Computed values

* cubic GaAs [F-43m, No. 216], Fe-on-Ga substitution at the As-core perfect 60° dislocation, Burgers vector 1/2⟨110⟩, line along ⟨110⟩, glide plane (111), core structure: glide set, with a 5/7 ring and a single period, one defect per 16.0 Å of line: HSE06 on r2SCAN geometries (remark: not checked against measurements) ground-state charge of the core-segregated defect with E_F at the middle of the band gap -1 e, lowest-formation-energy charge state in the bulk crystal, E_F at midgap -1 e, charge transition level ε(0/-1) in the bulk, relative to the VBM 0.36 eV
* perovskite BaZrO3 with 1 substitutional In_Zr and 1 interstitial H in 8 formula units, unstressed, most stable arrangement identified, Pm space group: HSE06 on r2SCAN+rVV10 geometries (remark: not checked against measurements) calculated electronic band gap 4.71 eV
* reaction WBr5(gas) + 9/4 Si2H6(gas) ⟶ WSi2(solid) + 5/2 SiBr2(gas) + 27/4 H2(gas): CCSD(T) with measured sublimation enthalpies and rev-vdW-DF2's formation energy of the solid Δ_rH(298 K) -1.72 eV
* clean CoSi2(111) with the surface stacking sequence Si/Co/Si, intact adsorbed BH3, adsorbed at a surface density of 0.91 × 10¹⁴ per cm²: r2SCAN on r2SCAN+rVV10 geometries adsorbate-modified work function 5.45 eV
* adsorbate-free amorphous InGaZnO4, etch step (*F)2(*O)2(*OH)GaF → the surface without it + GaF3(g) (GaF3 leaving; once the site has reacted with 3 HF), cell area 1.16 nm²: RPBE//r2SCAN+rVV10 (remark: not checked against measurements; one patch of a glass that a learned potential made; other bonds change too; the products lie above the transition state; the saddle covers only part of the step; the saddle may be that of another motion) E_a from an intermediate 0.64 eV
* short-circuited capacitor of (001)-oriented monoclinic HfO2 (space group P21/c) with (110)-oriented platinum electrodes, single-domain abrupt model, 8 cation planes, clamped to the polar phase's lattice, twofold axis a along the polar phase's long axis, fcc Pt strained to the film: PBEsol with a finer k-mesh on r2SCAN+rVV10 geometries (remark: the same calculation in HSE06 missed its lab check; the electrode is strained by up to 6.2%; an electrode reconstructed) electron injection barrier (average of top and bottom contacts) 1.94 eV, hole barrier height averaged over both interfaces 2.10 eV
* gaseous Zn(CH2Ph)Cl, name: (benzyl)chlorozinc: binary-encounter-Bethe (BEB) theory on Hartree-Fock orbitals with an ωB97M-V threshold (remark: this method missed its lab check) peak electron-impact TICS 20.4 Å²
* H-passivated Si(110) (initially one H per top-layer Si) with HCl added at a coverage of 4.8 nm⁻², recoil ejection of H from the surface, H coordinated to 1 Si of the surface, topmost atom 0.81 Å higher, H kicked straight out along the normal, lateral cell area 1.25 nm², 0 K: r2SCAN molecular dynamics (remark: this method missed its lab check on differences between elements' cohesive energies) threshold recoil energy 4.19 eV, ratio of threshold recoil energy to frozen-atom removal energy 1.10
* amorphous Ga-Zn mixed oxide with a molar Ga-to-Zn ratio of 1:2, O atom (bonded to 1 Ga and 3 Zn; 3.50 Å from the defect) at an O vacancy holding two H (charge +2; as one H on metal and a hydroxyl; the missing O was bonded to 1 Ga and 3 Zn; nearest metals Ga at 1.7 Å, Zn at 2.3 Å, Zn at 2.8 Å, Zn at 3.0 Å and Zn at 3.4 Å): HSE06 on r2SCAN geometries (remark: such values missed their lab check; a learned potential made the glass) C_Q(¹⁷O) -1.78 MHz
* antipolar orthorhombic (Pbca) ZrO2 with Y on 6.25% of the cation sites and Nb on 6.25% of the cation sites, clamped to the polar phase's (001) plane at +2% biaxial strain, in its own lowest orientation, one quasi-random Zr28Y2Nb2O64 cell: DFT (r2SCAN) (remark: not checked against measurements) shortest lattice parameter of the pseudocubic cell 4.971 Å, length of the middle pseudocubic axis 5.182 Å, longest pseudocubic axis 5.398 Å
* clean (001)-oriented C54 TiSi2 surface, O atom (bonded to C; one of 2 alike) of intact adsorbed dicobalt hexacarbonyl tert-butylacetylene, adsorbed at a surface density of 0.64 × 10¹⁴ per cm²: PBEsol ΔSCF on r2SCAN+rVV10 geometries (remark: not checked against measurements; the thin slab distorts; the surface is metastable, as it has a lower form; partly dissociated, with a bond stretched by over 18%; a charge-transfer final state, so the main line may lie higher) ΔE_B(O 1s) + Φ(adsorbate-free surface), relative to gaseous Co2(CO)6(HC≡CtBu), O bonded to C -2.89 eV
* α-cristobalite SiO2(101) with 4.9 single silanols per nm², band of the rock of CH2 bonded to C and N (mixed with the rock of CH3 bonded to C; 2 modes per cell) at the reacting site after the step O-H* + SiMe3(NEt2) → O-SiMe2(NEt2)* + CH4, 1.6 nm² cell: r2SCAN+rVV10 (remark: not checked against measurements; the product may have lower forms) integrated IR absorption intensity per cell, polarised along the surface normal 0.2 km/mol
* initially bare Au(100), after adsorbing 3.0 H per nm², 1.34 nm² cell: RPBE//r2SCAN+rVV10 (remark: r2SCAN+rVV10 missed its lab check on level shifts) vacuum level relative to the Fermi level 4.88 eV, work function change relative to the unmodified surface 0.03 eV
* amorphous In-Zn mixed oxide with a molar In-to-Zn ratio of 5:1, Zn atom (bonded to 4 O; 2.37 Å from the defect) at interstitial H (charge -1; as a hydroxyl; nearest metals Zn at 2.4 Å, In at 2.6 Å, In at 2.9 Å, In at 3.0 Å and In at 3.0 Å): DFT (r2SCAN) (remark: such values missed their lab check; a learned potential made the glass; the structure isn't a minimum in HSE06; it may ionize in a larger cell; metals trap two of the electrons, and in HSE06 such forms are almost never as stable as charge +1; includes a lasting rearrangement of the glass) ⁶⁷Zn quadrupole coupling constant (C_Q) 15.7 MHz, asymmetry parameter η of the electric field gradient tensor 0.30
* zircon-type HfSiO4, defect pair of an Al-for-Si substitution and a B-for-Si substitution (Al_Si–B_Si), charge -1, spin 1/2, about Cs symmetry, nucleus: O with 1 Al at 1.73 Å and 2 Hf at 2.04 to 2.15 Å, 2.77 Å from the atom with the most spin, mean of 2 alike: r2SCAN on HSE06 geometries (remark: the sign means little, as η is near 1) ¹⁷O quadrupole coupling constant 0.80 MHz
* 5-layer WSe2 film with layer sequence AbA BcB AbA BcB CbC (anion sites in capitals, lettered from the bottom), registry given bottom first, anions in caps: optB86b-vdW (remark: not checked against measurements; sensitive to the choice of valence shells) interlayer binding energy per interface 24.98 meV/Å^2
* 4H-SiC [P63mc, No. 186], defect pair of a N-for-C substitution and a Ti-for-Si substitution (N_C–Ti_Si), ground-state structure at each charge state q: DD-r2SCAN (remark: not checked against measurements) E(0/+1) - E_VBM 2.33 eV, pressure coefficient of ε(+1/0) − E_V 12 meV/GPa, pressure dependence of the (+1/0) level depth below E_C, d(E_C − E_T)/dP -9 meV/GPa
* iridium interstitial in amorphous Na2Si2O5, q = +2, E_F = E_g/2 above the VBM, average of the lowest-energy sites of all cells: DFT (r2SCAN) (remark: not checked against measurements; a learned potential made the glass) E_sol (ref. bulk Ir) 3.47 eV, solution energy (atomic Ir reference) -3.63 eV
* SiBrI2* on ScSi(010) (Sc/Si termination, cell with c < a < b): r2SCAN+rVV10//rev-vdW-DF2 (remark: the same calculation in rev-vdW-DF2 missed its lab check; some starts fell apart, so it may be short-lived) formation energy referenced to gas-phase HBr, SiH4, HI and H2 -5.09 eV
* cubic Y2O3, Si-for-Y substitution (Si_Y), Y site type: 6 × O at mean 2.28 Å, spin polarization 0 μB at q = +1 and 1 μB at q = 0: HISS (remark: one charge is never the lowest (negative U)) configuration-coordinate difference ΔQ between the q = +1 and q = 0 equilibrium geometries 2.62 amu^½ Å, peak atomic displacement for the +1/0 charge-state pair 0.15 Å
* monoclinic ZrO2 [P21/c, No. 14], defect pair of a Cl-for-O substitution and a N-for-O substitution (Cl_O–N_O), charge +1, spin 1/2, on the O site with 3 Zr at a mean 2.09 Å and the O site with 3 Zr at a mean 2.09 Å, about C1 symmetry, nucleus: Cl with 3 Zr at 2.42 to 2.63 Å and 3 O at 2.65 to 2.71 Å, part of the defect, 2.8 Å from the atom with the most spin: DD-PBE0 on HSE06 geometries (remark: this charge is never the stable one) ³⁵Cl nuclear quadrupole coupling constant e²qQ/h 9.39 MHz, site spin magnetisation (Voronoi-cell integration) 0.001 electrons
* β-Ga2O3, Ir-for-Ga substitution (Ir_Ga), charge +1, spin 1/2, on the Ga site with 6 O at a mean 2.00 Å, about Cs symmetry, nucleus: Ir with 6 O at 1.95 to 2.04 Å, part of the defect and with the most spin: PBEsol on HSE06 geometries site spin magnetisation (Voronoi-cell integration) 0.600 electrons
* amorphous Ga-Zn mixed oxide with a molar Ga-to-Zn ratio of 5:1, O atom (bonded to 2 Ga and 1 Zn at 1.82 to 2.26 Å), melt-quench model no. 5, without defects: HSE06 on r2SCAN geometries (remark: such values missed their lab check; a learned potential made the glass; the sign means little, as η is near 1) C_Q(¹⁷O) 3.21 MHz
* a free-standing (100) film of 6 cation layers cut from rutile (P42/mnm) TiO2, 2×2 cell, with 5 HF taken up on each face per 54 Å² cell: r2SCAN+rVV10 (remark: not checked against measurements) E_surf (mean of both faces, relative to the crystal and free HF at 0 K) -0.87 J m-2, adsorption energy per HF relative to the bare film (negative if favorable) -1.375 eV